| Crystal | Case | Functional | Remark | θ_sat, until sites run out or further molecules gain over 0.8 eV less than the first [molecules per nm²] |
|---|---|---|---|---|
| amorphous HfO2 surface bearing 6.7 OH groups per nm² | inhibitor layer of 1,2,4-triazole (bound by triazole + OH* → C2H2N3* + H2O), supercell area of 1.19 nm² | rev-vdW-DF2//r2SCAN+rVV10 | r2SCAN+rVV10 missed its lab check on layers' densities and losses; one patch of a glass that a learned potential made | 4.2 |